Simulation summary

| Formula | Case | Theory | Remark | Result |
|---|---|---|---|---|
| perovskite SrHfO3 with 2 Ga for Hf and 1 O vacancy in 8 formula units | lowest arrangement found, stress-free, space group Amm2, pseudocubic axes a ≤ b ≤ c, single domain at 0 K and fixed strain | DFT-PBEsol | not checked against measurements; the cell is polar, so this may be a frozen ferroelectric's response; its symmetry isn't settled | ΔD/(ε_0 ΔE) along b between E = ±1 MV/cm 30.7; induced dipole moment per unit volume along b at 1 MV/cm (dielectrically stiffer sense) 2.62 μC/cm²; energy stored per unit volume in a 1 MV/cm field along the stiffer of the ±b directions 1.28 J/cm³; electric-field-induced polarisation under 1 MV/cm in the more polarisable sense of the b axis 2.64 μC/cm²; stored energy density U under an electric field of 1 MV/cm in the more polarizable sense along b 1.30 J/cm³ |
| SrTiO3 (perovskite) with vacancy concentrations of 1/8 V_Ti and 2/8 V_O per formula unit | lowest-energy config. found, stress = 0, SG P1, pseudocubic a ≤ b ≤ c, single domain, 0 K, const. strain | r²SCAN+rVV10 with PBEsol's Born charges and ε∞ | this method missed its lab check; the cell is polar, so this may be a frozen ferroelectric's response; omits the quantum motion that keeps real SrTiO3 non-polar | a-axis relative permittivity between −1 and +1 MV/cm 88.1; field-induced polarization along a at 1 MV/cm (stiffer sense) 7.60 μC/cm²; stored energy density at 1 MV/cm along a (stiffer field polarity) 3.62 J/cm³; field-induced polarization along a at 1 MV/cm (softer sense) 7.82 μC/cm²; ESD at 1 MV/cm along a (softer bias polarity) 3.71 J/cm³ |
| rutile TiO2 supercell (8 formula units) containing 1 oxygen vacancy and 2 Al substituting for Ti | most energetically favorable configuration examined, (001) film with 0% biaxial misfit strain, symmetry Cm, ideal rutile parent-cell axes a ≤ b, constant-strain monodomain response at 0 K | DFT-PBEsol | the same calculation in r2SCAN+rVV10 missed its lab check; undoped rutile TiO2 comes out much too soft | relative permittivity normal to the film between −1 and +1 MV/cm 75.8; out-of-plane induced polarization at 1 MV/cm (stiffer sense) 6.20 μC/cm²; out-of-plane W_st at 1 MV/cm (stiffer field polarity) 2.96 J/cm³ |
| rutile TiO2 with 2 Al for Ti and 1 O vacancy in 16 formula units | lowest arrangement found, (001) film at -1% biaxial strain, space group Fmm2, the ideal rutile cell's axes a ≤ b, single domain at 0 K and fixed strain | DFT (LDA) | the same calculation in r2SCAN+rVV10 missed its lab check; the rutile cell can't hold a distortion that may lower it; functionals disagree on whether it's polar; the cell is polar, so this may be a frozen ferroelectric's response; undoped rutile TiO2 comes out much too soft | relative permittivity normal to the film between −1 and +1 MV/cm 190; induced OOP polarization at a bias field of 1 MV/cm 16.78 μC/cm²; dielectric energy storage density under a field of 1 MV/cm perpendicular to the film 6.95 J/cm³ |
| 8-formula-unit perovskite CaTiO3 cell containing 2 N in place of O and 1 vacant O site | lowest-energy config. found, stress = 0, SG P1, pseudocubic a ≤ b ≤ c, single domain, 0 K, const. strain | DFT-PBEsol | the same calculation in r2SCAN+rVV10 missed its lab check; seems to include a switch that may be irreversible; the cell is polar, so this may be a frozen ferroelectric's response; r2SCAN+rVV10 overestimates undoped CaTiO3's permittivity | ε_r along c between E = −1 and +1 MV/cm 147; field-induced polarization at 1 MV/cm along c (stiffer field polarity) 8.20 μC/cm²; U_stored (1 MV/cm, E ∥ c, stiffer polarity) 3.55 J/cm³; change in c-axis polarization on applying 1 MV/cm along c with the softer polarity 17.60 μC/cm²; volumetric energy density stored on charging to 1 MV/cm along c with the softer bias polarity 4.77 J/cm³ |
| LaAlO3 in its perovskite form | (001) film at +3% biaxial strain, space group Imma, pseudocubic axes a ≤ b, single domain at 0 K and fixed strain | DFT (LDA) | not checked against measurements | relative permittivity normal to the film between −1 and +1 MV/cm 23.2; induced OOP polarization at a bias field of 1 MV/cm 1.96 μC/cm²; dielectric energy storage density under a field of 1 MV/cm perpendicular to the film 0.98 J/cm³ |
| rutile-phase TiO2 | (101) film strained 25% of the way to the lattice of IrO2, space group P21/c, the ideal rutile cell's axes, single domain at 0 K and fixed strain | DFT-PBEsol | the same calculation in r2SCAN+rVV10 missed its lab check; its symmetry isn't settled; undoped rutile TiO2 comes out much too soft | relative permittivity normal to the film between −1 and +1 MV/cm 355; induced OOP polarization at a bias field of 1 MV/cm 31.33 μC/cm²; dielectric energy storage density under a field of 1 MV/cm perpendicular to the film 10.59 J/cm³ |
| rutile-based superlattice of TiO2 and ZrO2 layered parallel to the (001) plane | 7 and 1 cation planes in turn, stress-free, space group Pmna, the ideal rutile cell's axes a ≤ b, single domain at 0 K and fixed strain | DFT-PBEsol | the same calculation in r2SCAN+rVV10 missed its lab check; undoped rutile TiO2 comes out much too soft | out-of-plane ε_r between E = ±1 MV/cm 253; induced polarization perpendicular to the layers at E = 1 MV/cm 22.35 μC/cm²; stored energy density at an out-of-plane field of 1 MV/cm 9.82 J/cm³ |